Simulation summary

PBEsol ΔSCF on r²SCAN+rVV10 geometries predicts that a surface O atom (bonded to H and 2 Al, and to Zr of the adsorbate; donating 2 H bonds to O; 0.1 Å above the adsorbate-free surface's top heavy atom; one of 2 alike) beside the adsorbed product of the step O-H* + ZrCp(NMe2)3 → O-Zr(C5H5)(NMe2)2* + HNMe2 on hydroxylated α-Al2O3(0001), with 15.3 bridging OH per nm² (coverage 0.73 per nm²) (remark: its lab check passed, but had no case like this; the product may have lower forms) has a core-level O 1s binding energy (from the vacuum level of the adsorbate-free surface, calibrated to one measured line) of 535.66 eV and a core-level O 1s binding-energy shift (relative to the substrate's own line) of 1.32 eV. PBEsol ΔSCF on r²SCAN+rVV10 geometries predicts that an O atom (in OH; bonded to H, and to Hf of the surface; accepting an H bond from O) of reacted H2O (split into OH (on Hf) and H (on O)) on clean m-HfO₂(1̄11) (coverage 0.76 × 10¹⁴ cm⁻²) (remark: its lab check passed, but had no case like this; other products may be lower) has a core-level O 1s binding energy (from the vacuum level of the adsorbate-free surface, calibrated to one measured line) of 536.19 eV and a core-level O 1s binding-energy shift (relative to the substrate's own line) of 0.54 eV. r²SCAN ΔSCF on r²SCAN+rVV10 geometries predicts that an O atom (in Cl3H2HfO3Si; bonded to Si and Hf) of the adsorbed product of the step Si-O-H* + HfCl4 → Si-O-HfCl3* + HCl (earlier: SiCl4 binds at O-H and loses Cl as HCl, then H2O replaces the grafted group's Cl with OH, releasing HCl (three times)) on hydroxylated α-cristobalite SiO₂(101) (single silanols, 4.9 OH/nm²) (coverage 0.61 × 10¹⁴ cm⁻²) (remark: its lab check passed, but had no case like this; the product may have lower forms) has a core-level O 1s binding energy (from the vacuum level of the adsorbate-free surface, calibrated to one measured line) of 537.26 eV, a core-level O 1s binding-energy shift (relative to the substrate's own line) of -0.71 eV, an initial-state part of the O 1s shift (relative to the substrate's own line) of -0.17 eV and a final-state (screening) part of the O 1s shift (relative to the substrate's own line) of -0.54 eV.